{"formula": "CaCu2O3", "sg": "Pmmn", "case": "gold dopant on a copper site, 1-in-16 replacement", "xc": "HSE06", "remark": "doubtful: the cells may differ in a second way, such as a distortion that only some of them made, so their differences needn't come from the stated change", "substitution energy [eV]": 0.41}
{"formula": "Ru2Al3", "sg": "I4/mmm", "case": "silver dopant on a ruthenium site, 1-in-10 replacement", "xc": "HSE06", "substitution energy [eV]": 2.01}
{"formula": "CdZn7S5Se3", "sg": "P3m1", "case": "nitrogen dopant on a sulfur site (site 2 of 5), 1-in-15 replacement", "xc": "PBEsol", "substitution energy [eV]": 3.33}
{"formula": "Cu3SbSe4", "sg": "I-42m", "case": "Ag substituting for Cu (site 1 of 2), 1 in 12", "xc": "PBEsol", "substitution energy [eV]": 0.29}
{"formula": "BaCu2Al3", "sg": "Cmcm", "case": "nickel dopant on a copper site, 1-in-8 replacement", "xc": "AM05", "remark": "doubtful: it includes the strain energy of another functional's geometry", "substitution energy [eV]": -0.57}
{"formula": "Sc4C2SbP", "sg": "P-6m2", "case": "tin dopant on an antimony site, 1-in-4 replacement", "xc": "LDA", "remark": "doubtful: it includes the strain energy of another functional's geometry", "substitution energy [eV]": 0.29}
{"formula": "BaTiO3", "sg": "Amm2", "case": "As substituting for Ti, 1 in 6", "xc": "MS1", "remark": "doubtful: it includes the strain energy of another functional's geometry", "substitution energy [eV]": 7.11}
{"formula": "hexagonal tungsten silicide", "case": "yttrium dopant on a tungsten site, 1-in-9 replacement", "xc": "LAK", "remark": "doubtful: it includes the strain energy of another functional's geometry", "substitution energy [eV]": 1.73}
{"formula": "Ag3Cu2", "sg": "P4mm", "case": "platinum dopant on a copper site (site 4 of 4), 1-in-16 replacement", "xc": "LDA", "remark": "doubtful: it includes the strain energy of another functional's geometry", "substitution energy [eV]": -0.55}
{"formula": "Ag2Ga2Se3Te", "sg": "C2", "case": "sulfur dopant on a selenium site (site 1 of 2), 1-in-12 replacement", "xc": "vdW-DF2", "substitution energy [eV]": -0.28}
{"formula": "Sc6SnSe5", "sg": "C2/m", "case": "indium dopant on a scandium site (site 1 of 2), 1-in-24 replacement", "xc": "r2SCAN+rVV10", "remark": "doubtful: it includes the strain energy of another functional's geometry", "substitution energy [eV]": 2.72}
{"formula": "YCr2O6", "sg": "P-31m", "case": "Ti substituting for Cr, 1 in 6", "xc": "PBEsol", "substitution energy [eV]": -3.23}
{"formula": "Pb2ZrNbO6", "sg": "R3m", "case": "bismuth dopant on a lead site (site 1 of 2), 1-in-8 replacement", "xc": "BEEF-vdW", "remark": "doubtful: it includes the strain energy of another functional's geometry", "substitution energy [eV]": 1.23}
{"formula": "Cu2HgSnTe4", "sg": "I-42m", "case": "ruthenium dopant on a tin site, 1-in-4 replacement", "xc": "HSE06", "remark": "doubtful: it includes the strain energy of another functional's geometry", "substitution energy [eV]": 1.42}
{"formula": "L12 Fe3Ge", "case": "nickel dopant on an iron site, 1-in-24 replacement", "xc": "optPBE-vdW", "remark": "doubtful: it includes the strain energy of another functional's geometry", "substitution energy [eV]": -0.14}
{"formula": "RbInMo2O8 (rubidium indium molybdate)", "sg": "P-3m1", "case": "nitrogen dopant on an oxygen site (1-fold site), 1-in-24 replacement", "xc": "LDA", "remark": "doubtful: it includes the strain energy of another functional's geometry", "substitution energy [eV]": 5.05}
{"formula": "C54-titanium disilicide", "case": "calcium dopant on a titanium site, 1-in-12 replacement", "xc": "r2SCAN+rVV10", "remark": "doubtful: it includes the strain energy of another functional's geometry", "substitution energy [eV]": 3.67}
{"formula": "stannite-type Cu2HgSiTe4", "case": "selenium dopant on a tellurium site, 1-in-16 replacement", "xc": "r2SCAN+SOC", "remark": "doubtful: it includes the strain energy of another functional's geometry", "substitution energy [eV]": -0.30}
{"formula": "Y3Se2", "sg": "P-3m1", "case": "chlorine dopant on a selenium site, 1-in-14 replacement", "xc": "r2SCAN", "substitution energy [eV]": 1.01}
{"formula": "Ag2O3 (silver sesquioxide)", "sg": "Fdd2", "case": "indium dopant on a silver site, 1-in-12 replacement", "xc": "r2SCAN", "substitution energy [eV]": -3.87}
{"formula": "MgNi4Ga3", "sg": "R-3m", "case": "indium dopant on a gallium site (8-fold site), 1-in-12 replacement", "xc": "r2SCAN+SOC", "remark": "doubtful: it includes the strain energy of another functional's geometry", "substitution energy [eV]": 0.84}
{"formula": "YRh6Si4", "sg": "P-6m2", "case": "Pd substituting for Rh (4-fold site), 1 in 18", "xc": "optB88-vdW", "remark": "doubtful: it includes the strain energy of another functional's geometry", "substitution energy [eV]": 0.15}
{"formula": "Co2AlSi2", "sg": "P-3m1", "case": "Zn substituting for Al, 1 in 9", "xc": "WC", "remark": "doubtful: it includes the strain energy of another functional's geometry", "substitution energy [eV]": 0.81}
{"formula": "BeAg2SnS4", "sg": "I-4", "case": "vanadium dopant on a tin site, 1-in-4 replacement", "xc": "MACE-MPA-0 (machine-learned potential)", "substitution energy [eV]": -0.93}
{"formula": "CuAlTe2 (copper aluminium ditelluride)", "sg": "I-42d", "case": "rhodium dopant on an aluminum site, 1-in-8 replacement", "xc": "HSE06", "remark": "doubtful: it includes the strain energy of another functional's geometry", "substitution energy [eV]": 2.20}
{"formula": "hexagonal perovskite Ba5Nb4O15", "case": "antimony dopant on a niobium site (3-fold site), 1-in-4 replacement", "xc": "PBEsol", "substitution energy [eV]": 5.33}
{"formula": "Cs2Na3LiAs2", "sg": "Pm", "case": "Mg substituting for Na (next to 3 As, 1 Li and 2 Na), 1 in 12", "xc": "HSE06", "substitution energy [eV]": 0.32}
{"formula": "Ti4Cu2O", "sg": "Fd-3m", "case": "In substituting for Cu, 1 in 8", "xc": "r2SCAN", "substitution energy [eV]": 0.87}
{"formula": "Pd4Ni4Ge5Si3", "sg": "Pm", "case": "copper dopant on a nickel site (next to 5 Ge, 3 Ni, 1 Pd and 1 Si), 1-in-8 replacement", "xc": "SevenNet-l3i5 (machine-learned potential)", "substitution energy [eV]": 0.94}
{"formula": "B2 RuAl", "sg": "Pm-3m", "case": "Au substituting for Al, 1 in 16", "xc": "optB88-vdW", "substitution energy [eV]": 2.69}
{"formula": "LiNbO2 (lithium niobite)", "sg": "P63/mmc", "case": "gallium dopant on a niobium site, 1-in-8 replacement", "xc": "LDA", "substitution energy [eV]": 5.02}
{"formula": "UFe2B6", "sg": "Immm", "case": "selenium dopant on a boron site (3-fold site), 1-in-18 replacement", "xc": "LDA", "remark": "doubtful: it includes the strain energy of another functional's geometry", "substitution energy [eV]": 5.37}